Simulation summary

DFT-PBEsol gives the band of the Hf-Cl stretch of Cl bonded to Hf (the higher in wavenumber of 2 such; one mode per cell) at the reacting site after the step O-HfCl3* + N2H4 → O-HfCl2(NHNH2)* + HCl (earlier: HfCl4 binds at O-H and loses Cl as HCl) on Q³ α-cristobalite SiO$_2$(101) surface (4.9 SiOH nm⁻²) (1.6 nm² surface cell) (remark: the product may have lower forms) an average bond length for the stretching mode of 2.343 Å. r²SCAN+rVV10 predicts that the band of the symmetric Si-Cl stretch of Cl bonded to Si (mixed with the symmetric Ge-Si stretch of Si bonded to two Cl and two Ge; one mode per cell) at the reacting site after the step SiCl2(g) → SiCl2* (at the two atoms of one dimer (bare Ge and bare Ge)) on otherwise H-passivated Si(001)-(2×1) surface (2.4 nm² surface cell) (remark: the product may have lower forms) has an average bond length for the stretching mode of 2.049 Å, a bond-parallel Cartesian force constant k$_∥$ between the two bonded atoms of 14.9 eV/Å² and a share of the assigned vibration in the band of 60 %.